DFT results

1. Cr(110) on TiO2(101) (anatase structure): r2SCAN+rVV10 film–substrate separation 1.51 Å
2. NbGa<sub>3</sub>(112) [I4/mmm] grown on aluminum nitride (11-20) [P6<sub>3</sub>mc]: r2SCAN+rVV10 shortest interatomic distance across the interface 2.11 Å, interfacial dipole 0.415 eV